Calculated properties

Formula, Space group, System, Method, Remark, Result
CoH6Rb3, No. 225, -1.2% biaxial strain in the (111) plane, HSE06+BSE, -, median energy of the optical transitions 7.450 eV
CoNi3Ru4, No. 44, at 20 GPa, DFT-PBEsol, -, lattice constant a 2.563 Å; lattice constant b 15.88 Å; lattice constant c 4.439 Å; density 11.75 g/cm³; mean distance to the nearest neighbour 2.466 Å; shortest distance from Ru to its first shell of neighbours 2.456 Å
ordered ZrNbTa2Si0.5Ge1.5, No. 107, -0.8% uniaxial strain along [001], DFT-r2SCAN, -, mean transverse strain 0.167 %
As5P3, No. 1, P1 order with 58% unlike pairs, HSE06+D3(BJ), -, calculated band gap 0.41 eV
AuF6GaNa2, No. 12, -, DFT-HSE06, doubtful: it includes the strain energy of another functional's geometry, energy of formation -2.39 eV per atom
PtS2Se2V, No. 6, -, HSE06+D3(BJ), -, net moment 0.20 μB per atom
Ba2MnNbO6, Fm-3m, -, DFT-PBEsol, not the ground state, density 6.648 g/cm³; mean distance to the nearest neighbour 2.166 Å; lattice constant a 8.031 Å; mean distance from the Mn site to its 6 nearest neighbours 2.022 Å
Rh3Zn2, No. 166, -, PBEsol+DMFT, -, largest lasting moment of a d shell in the paramagnet 0.172 μB; largest instantaneous moment of a d shell 1.320 μB; mass enhancement of the quasiparticles 1.204
half-Heusler AuScSn, No. 216, -, PET-MAD-S 1.6 (machine-learned potential), -, energy relative to the P-62m structure -188.4 meV/atom
ClCsF6, No. 148, -, PET-MAD-S 1.6+D3(BJ) (machine-learned potential), -, lowest optical phonon at the zone centre (negative if imaginary) 77.35 cm⁻¹
In4O12ScY3, No. 6, -, r²SCAN+D3(BJ), -, energy of formation -2.84 eV per atom
C5Si2TaTi2, No. 156, -, DFT-PBEsol, -, bulk modulus 191 GPa